- SiCl2SiCl3–Cl bond-breaking step Si2Cl6* → SiCl2SiCl3* + Cl* on Si-terminated NbSi2(10-12) with 6.5 CH3 nm⁻² preadsorbed, surface cell area 1.53 nm²: rev-vdW-DF2 (remark: this method missed its lab check on clean surfaces' barriers; the surface itself rearranges; the layer rearranges into a higher form than its reference, and a lower one may exist; may include a further rebuilding of the surface; any barrier to entering the layer is left out; no saddle, and the path may rise further) E_max(proposed path) − E(gas-phase reactant) 1.17 eV
- reaction AlClI2* → AlI2* + Cl* on Al/Co-terminated CoAl(110) precovered with 6.6 Cl per nm², surface cell area 0.91 nm²: rev-vdW-DF2 (remark: this method missed its lab check on clean surfaces' barriers; the program warned about an electronic state; the layer rearranges into a higher form than its reference, and a lower one may exist; any barrier to entering the layer is left out; no saddle was found on the path) E_max(proposed path) − E(gas-phase reactant) -0.37 eV
- RhCl(PF3)2(a) → Rh(PF3)2(a) + Cl(a) on the Rh(211) surface with a preadsorbed silicon density of 4.5 atoms/nm², surface cell area 1.78 nm²: optB88-vdW//rev-vdW-DF2 (remark: the same calculation in rev-vdW-DF2 missed its lab check on clean surfaces' barriers; the barrier may be far too high, as the path may not begin at the reactant's lowest pose; the barrier may be far too high, as the top wasn't joined to the reactant; no saddle, as the path falls straight to the products) E_max(proposed path) − E(gas-phase reactant) -3.91 eV
- SiI3CH3* → SiI2CH3* + I* on Si-terminated HfSi(210) (b < c < a): RPBE//rev-vdW-DF2 (remark: it probably has a faster way to split; no saddle was found on the path; the top lies below the separated reactants or products) E_max(proposed path) − E(gas-phase reactant) -0.97 eV